DFT results

Task: estimate the r²SCAN result for an O atom (bonded to 1 In and 3 Ga; 2.63 Å from the defect) at an O vacancy holding one H (charge +1; as H on metal; the missing O was bonded to 2 In and 2 Ga; nearest metals Ga at 2.1 Å, In at 2.2 Å, Ga at 2.4 Å, In at 2.9 Å and In at 3.4 Å) in amorphous In-Ga oxide (In:Ga = 1:1) (remark: not checked against measurements; a learned potential made the glass; the structure isn't a minimum in HSE06; without the cell's charged background, about 0.2 eV higher per unit of positive charge; with the core hole its sign may differ).
Answer: initial-state O 1s binding energy relative to the average for oxygen in the defect-free film 0.80 eV and change in the atom's initial-state O 1s binding energy on introducing the defect 0.17 eV

Q: What does r²SCAN give for an O atom (bonded to 2 Ga and 1 Zn; 2.42 Å from the defect) at an O vacancy with one H 2.5 Å away (charge -1; as H on metal; the missing O was bonded to 2 In, 1 Ga and 1 Zn; the metals nearest to the vacant site are In at 1.8 Å, In at 1.9 Å, Ga at 2.3 Å, Zn at 2.5 Å and Zn at 3.7 Å) in amorphous In-Ga-Zn oxide (In:Ga:Zn = 1:3:2) (remark: not checked against measurements; a learned potential made the glass; metals trap two of the electrons, and in HSE06 such forms are almost never as stable as charge +1; without the cell's charged background, about 0.2 eV higher per unit of positive charge; with the core hole its sign may differ)?
A: The initial-state O 1s binding energy relative to the average for oxygen in the defect-free film is 0.21 eV and the change in the atom's initial-state O 1s binding energy on introducing the defect is 0.49 eV.

Task: estimate the r²SCAN result for an O atom (bonded to 4 In; 2.87 Å from the defect) at an O vacancy with one H 3.4 Å away (charge -1; as H on metal; the missing O was bonded to 3 In and 1 Zn; the metals nearest to the vacant site are In at 1.7 Å, In at 2.0 Å, In at 2.4 Å, In at 2.5 Å and Zn at 3.7 Å) in amorphous In-Zn oxide (In:Zn = 5:1) (remark: not checked against measurements; a learned potential made the glass; the structure isn't a minimum in HSE06; it may ionize in a larger cell; metals trap two of the electrons, and in HSE06 such forms are almost never as stable as charge +1; without the cell's charged background, about 0.2 eV higher per unit of positive charge; with the core hole its sign may differ).
Answer: initial-state O 1s binding energy relative to the average for oxygen in the defect-free film 0.10 eV and change in the atom's initial-state O 1s binding energy on introducing the defect -0.08 eV

Task: estimate the r²SCAN result for an O atom (bonded to 1 In, 1 Ga and 1 Zn; 2.37 Å from the defect) at an O vacancy (charge 0; the missing O was bonded to 1 In and 2 Ga; nearest metals In at 1.4 Å, Ga at 1.8 Å, Ga at 2.3 Å, In at 3.5 Å and In at 3.5 Å) in amorphous indium gallium zinc oxide with an atomic ratio of In:Ga:Zn = 3:1:1 (remark: not checked against measurements; a learned potential made the glass; it may ionize in a larger cell; with the core hole its sign may differ).
Answer: initial-state O 1s binding energy relative to the average for oxygen in the defect-free film -0.49 eV and change in the atom's initial-state O 1s binding energy on introducing the defect 0.49 eV